DFT results

monoclinic Cs3RbAg2Bi2 (Pm), neutral silver vacancy, 32-atom supercell, referenced to the pure elements / r2SCAN+D3(BJ) (remark: doubtful: the cell isn't fully relaxed) / defect formation energy 0.77 eV
cubic CoF2 (Pa-3), neutral fluorine vacancy, 24-site supercell / DFT-r2SCAN (remark: not the ground state) / spin polarisation near the Fermi level -99.98 % / net spin moment of the cell 23 μB / largest spin moment on one atom 2.701 μB
tetragonal HfS (I4_1md) / DFT-HSE06 / theoretical smallest direct gap 0.449 eV
B1 TiC, gadolinium on the titanium site, 1 of 16 replaced / DFT-r2SCAN / substitution energy 3.98 eV